First-principles data

Compound & System & Theory & Remark & Mean internuclear distance r of the bonds taking part in the stretch [Å] & Cartesian IFC between the bonded atoms in the bond direction [eV/Å²] & Band composition (share of the assigned motion) [%] \\
\hline
hydroxylated α-cristobalite SiO₂(101) (single silanols, 4.9 OH/nm²) & band of the symmetric Hf-N stretch of N bonded to two C and Hf (mixed with the rock of CH3 bonded to N; symmetric N-C stretch of CH3 bonded to N; one mode per cell) at the reacting site after the step Zn-O-H* + Hf(NMe2)4 → Zn-O-Hf(NMe2)3* + HNMe2 (earlier: ZnMe2 binds at O-H and loses Me as CH4, then H2O replaces the grafted group's Me with OH, releasing CH4), A_cell = 1.6 nm² & r²SCAN+rVV10 & the product may have lower forms & 2.035 & 18.7 & 44 \\